Calculated properties

With r²SCAN+DMFT at 600 K, we obtain for Sr5Ti5O13 (P4/m) (double counting: following, bands: r2scan, kelvin: 600) (remark: with mostly assumed scattering) a paramagnetic DMFT electronic thermal conductivity at 600 K of 3.4 W m⁻¹ K⁻¹.